Simulation summary

ordered Ge0.9Sn0.05Si0.05 [Cm, no. 8] was studied in PW91 (remark: doubtful: it includes the strain energy of another functional's geometry), where its energy relative to the composition-weighted average of Ge9Si and Ge9Sn in their R3m forms equals 0.655 meV atom⁻¹.
Within LDA, the (110) surface of diamond cubic Si [Fd-3m] (5.8 Å film, hydrogen-capped) is found to have an E_surf with the bulk solid and H2 molecules as reference states of 0.037 J/m2.
Within HSE06@PBE, Al2Ga3As4P [Cm, no. 8] is found to have a calculated band gap of 2.04 eV.
The (001) surface of rutile SnO2 [P42/mnm] (4.8 Å film) was studied in HSE06@PBE, where its calculated band gap equals 2.02 eV. Experimentally, bulk SnO2 (rutile, P42/mnm) has a band gap of 3.5 eV.